Simulation summary

Q: What does r2SCAN give for Ti3Pd2In3 in Immm?
A: The elastic stiffness constant C44 is 70.3 GPa, the elastic stiffness constant C55 is 77.5 GPa and the elastic stiffness constant C66 is 41.9 GPa.

Task: estimate the r2SCAN+rVV10 result for C2H4N4O2S2 in P2_1/c.
Answer: valence-band separation Ev1 − Ev2 0.00 eV

Task: estimate the r2SCAN result for FeCo5 in P4/mmm.
Answer: local magnetic moment on Fe 2.90 Bohr magnetons

Q: What does HSE06 give for Na4AgAuAs2 in C2/m?
A: The computed electronic band gap is 1.03 eV.

Task: estimate the r2SCAN result for Ti6AlGe3 in Cmcm.
Answer: density of states at the Fermi level 0.72 per eV per atom

Q: What does r2SCAN+U give for CoGeO3 in C2/c?
A: The ρ is 5.38 g/cm^3.

Q: What does r2SCAN give for Nb2CrFe3 in R-3m?
A: The logarithmic derivative of the magnetic moment with respect to volume is 3.12 and the incompressibility K is 167 GPa.

Task: estimate the r2SCAN shifted to the HSE06 gap result for Na2PdCr2O8 in P-1.
Answer: refractive index n for 589 nm light polarised at 14° to the c axis 2.08, principal refractive index at 589 nm (42° from b) 2.32 and refractive index for 589 nm light polarised at an angle of 7° to the a-axis 2.55

Task: estimate the r2SCAN result for La2TeF4 in R-3m.
Answer: hole effective mass in the ab plane 0.65 m0

Q: What does HSE06 give for Ce2U3O10 in P-1?
A: The maximum magnitude of the atomic-sphere moment μ(U) is 1.64 Bohr magnetons and the maximum magnitude of the atomic-sphere moment μ(Ce) is 0.54 Bohr magnetons.

Task: estimate the r2SCAN result for YRuSi in Pnma.
Answer: unscreened Drude ħω_p 2.91 eV, smallest principal value of unscreened ħω_p 1.98 eV, energy of the lowest plasmon mode 17.95 eV, solar-weighted absorptance of an optically thick sample 49 %, T_lum (film thickness 10 nm) 28 % and spectral width of the indefinite-permittivity range 0.00 eV

Task: estimate the r2SCAN result for Ag2Ga2Se3S in C2.
Answer: elastic stiffness constant C11 84.9 GPa, elastic stiffness constant C12 51.5 GPa, elastic stiffness constant C13 35.5 GPa, elastic stiffness constant C22 81.1 GPa, elastic stiffness constant C23 45.4 GPa and elastic stiffness constant C33 58.4 GPa